Computed values

compound & system & method & E_f [eV] \\
\hline
rhombohedral B4C & neutral B-site vacancy (next to 5 B and 1 C), 30-atom host supercell, C-rich regime & PBEsol & 4.43 \\